First-principles data

SG4 run on BaSi2 (space group P4332), +1% biaxial strain in the (111) plane finished: energy relative to the unstrained cell = 1.979 meV/atom, mean in-plane stress, positive in tension = 1.325 GPa
PBEsol run on Ag3RbTe2 (space group #164), +1.6% biaxial strain in the (0001) plane, other dimensions held finished: energy relative to the unstrained cell = 2.147 meV/atom, mean in-plane stress, positive in tension = 0.593 GPa